First-principles data

| Compound | Space group | System | Method | Atomic volume [Å³ per atom] |
|---|---|---|---|---|
| Ta4Ru2N3 | C2/m | -0.75% biaxial strain in the (001) plane | DFT (PBEsol) | 12 |